DFT results

HSEsol run on Cs2POF5 (I4mm) finished: computed band gap = 6.3 eV
HSE06 hybrid DFT run on CuPt3Ti4 (Pmmm) finished: density of states within about 0.2 eV of the Fermi level = 0.820 states/eV per atom